the cadmium iron oxide CdFeO2 (Pmmm) was studied in PBE, where its mean density of states in a window of roughly ±0.4 eV centred on E_F equals 0.662 states/eV per atom and its maximum site-projected spin moment equals 3.529 μB.
TaO2 (Pa-3) was studied in PBEsol, where its mean density of states in a window of roughly ±0.4 eV centred on E_F equals 0.735 states/eV per atom.
MoW3Te8 (Pm) (-3.6% uniaxial strain along [100]) was studied in optB88-vdW (remark: doubtful: the cells may differ in a second way, such as a distortion that only some of them made, so their differences needn't come from the stated change), where its mean density of states in a window of roughly ±0.4 eV centred on E_F equals 0.265 states/eV per atom.
Zr5CuSn3 (P63/mcm) was studied in PBEsol, where its mean density of states in a window of roughly ±0.4 eV centred on E_F equals 0.771 states/eV per atom.